Mo3Te8Ti (space group Cm, #8), point defect V_{Te}^0 (site 2 of 4), 24-atom supercell; HSE06; density of states within about 0.4 eV of the Fermi energy: 0.305 states/eV per atom
Ca6Mg2O (space group Fm-3m, #225); r²SCAN+rVV10; density of states within about 0.4 eV of the Fermi energy: 0.743 states/eV per atom
Co2CsSe2 (space group I4/mmm, #139), point defect Zn_{Co}, doped with 25% zinc; r²SCAN+rVV10; density of states within about 0.4 eV of the Fermi energy: 0.261 states/eV per atom; spin polarization ratio near the Fermi energy: -99.65 %; net magnetic moment of the simulation cell (spin only): 7 μB; largest atomic spin magnetic moment: 2.169 μB
Au3Ca2Ga4In (space group P-4m2, #115), point defect Cd_{Ga} (site 1 of 3), doped with 12.5% cadmium; HISS; density of states within about 0.4 eV of the Fermi energy: 0.342 states/eV per atom
Ba2Au5Sb2As (space group P-4m2); r2SCAN (remark: doubtful); density of states within about 0.4 eV of the Fermi energy: 0.279 states/eV per atom
CoSiSr (space group P4/nmm, #129), point defect N_{i}^0, 24-atom supercell; r2SCAN; density of states within about 0.4 eV of the Fermi energy: 0.511 states/eV per atom
TiRuRhAl (space group F-43m), Si substituting for Al, 1 in 8; mBEEF; density of states within about 0.4 eV of the Fermi energy: 0.392 states/eV per atom
Mo7W (space group R-3m, #166), point defect Mn_{Mo} (site 1 of 3), 1/28 substitution; r2SCAN; density of states within about 0.4 eV of the Fermi energy: 0.575 states/eV per atom; spin polarization ratio near the Fermi energy: 6.65 %; net magnetic moment of the simulation cell (spin only): 3.413 μB; largest atomic spin magnetic moment: 3.500 μB
WAl12 (space group Im-3), Sb substituting for W, 1 in 4; PBEsol; density of states within about 0.4 eV of the Fermi energy: 0.334 states/eV per atom
β-Nb2C (space group P-31m), B substituting for C (site 2 of 2), 1 in 9; r²SCAN+SOC; density of states within about 0.4 eV of the Fermi energy: 0.489 states/eV per atom
C5MoSi2Ta2 (space group P3m1, #156); WC; density of states within about 0.4 eV of the Fermi energy: 0.424 states/eV per atom
9R-barium ruthenate, point defect Ca_{Ba} (site 2 of 2), 1/6 substitution; r2SCAN; density of states within about 0.4 eV of the Fermi energy: 0.580 states/eV per atom
B2 NiAl (space group Pm-3m), Pd substituting for Al, 1 in 16; LDA; density of states within about 0.4 eV of the Fermi energy: 0.448 states/eV per atom
Ge3Hf3Ta2 (space group P63/mcm, #193); vdW-DF3-opt2; density of states within about 0.4 eV of the Fermi energy: 0.566 states/eV per atom
FeMoTi6 (space group I4/mmm, #139); r2SCAN; density of states within about 0.4 eV of the Fermi energy: 1.295 states/eV per atom
MgRhNiIn (space group F-43m), neutral In-on-Ni antisite, 32-atom cell; HSE06; density of states within about 0.4 eV of the Fermi energy: 0.368 states/eV per atom
AuBaInZn (space group R3m, #160), point defect V_{In}^0, 32-atom supercell; r2SCAN; density of states within about 0.4 eV of the Fermi energy: 0.618 states/eV per atom
SrRhAs (space group P63/mmc), neutral Sr interstitial, 24-atom cell; PBEsol; density of states within about 0.4 eV of the Fermi energy: 0.650 states/eV per atom
WPd12 (space group Im-3); r2SCAN; density of states within about 0.4 eV of the Fermi energy: 1.092 states/eV per atom
Ba2GaAsP (space group Pmmn); HSE06; density of states within about 0.4 eV of the Fermi energy: 0.268 states/eV per atom
Ga6LaY2 (space group P-31m, #162), point defect Al_{Ga}, 1/18 substitution; r²SCAN+SOC; density of states within about 0.4 eV of the Fermi energy: 0.404 states/eV per atom
1T-SiTe2 (space group P-3m1), Ru substituting for Si, 1 in 9; r2SCAN; density of states within about 0.4 eV of the Fermi energy: 0.487 states/eV per atom
Ti8CO4 (space group P-4m2); HSE06; density of states within about 0.4 eV of the Fermi energy: 0.462 states/eV per atom
YRh3Cu2 (space group P6/mmm); vdW-DF3-opt2; density of states within about 0.4 eV of the Fermi energy: 0.942 states/eV per atom
Al3CoNi2 (space group P4/mmm, #123); PBEsol; density of states within about 0.4 eV of the Fermi energy: 0.491 states/eV per atom; spin polarization ratio near the Fermi energy: 5.70 %; largest atomic spin magnetic moment: 0.316 μB
AsGa3In3N5 (space group Cm, #8), point defect C_{N} (site 4 of 5), 1/15 substitution; PBEsol; density of states within about 0.4 eV of the Fermi energy: 0.045 states/eV per atom
SrY3Zn4 (space group P4/mmm, #123), point defect H_{i}^0, 32-atom supercell; HSE12s; density of states within about 0.4 eV of the Fermi energy: 0.600 states/eV per atom
1T-vanadium diselenide, point defect I_{Se}, 1/18 substitution; rVV10; density of states within about 0.4 eV of the Fermi energy: 0.690 states/eV per atom; spin polarization ratio near the Fermi energy: 16.12 %; net magnetic moment of the simulation cell (spin only): 3.478 μB; largest atomic spin magnetic moment: 0.873 μB
AgAuPdSc (space group I-4m2, #119), point defect Ag_{Sc}^0, 32-atom supercell; r²SCAN+SOC; density of states within about 0.4 eV of the Fermi energy: 0.398 states/eV per atom
SbSc2Se (space group P-6m2, #187), point defect Sn_{Sb}, 1/12 substitution; TASK; density of states within about 0.4 eV of the Fermi energy: 0.411 states/eV per atom
Ge3IrLa2 (space group P6/mmm, #191), point defect Pd_{Ir}, 1/4 substitution; HSE06; density of states within about 0.4 eV of the Fermi energy: 0.343 states/eV per atom
Au3Ba2SnZn4 (space group C222, #21), point defect Ag_{Zn} (site 2 of 3), 1/12 substitution; HSE06; density of states within about 0.4 eV of the Fermi energy: 0.406 states/eV per atom